Simulation summary

ordered Al0.5Ga0.5PO4 (C2); WC (remark: doubtful: it includes the strain energy of another functional's geometry); mixing energy relative to GaPO4 and AlPO4 in the C2221 structure 0.551 meV atom⁻¹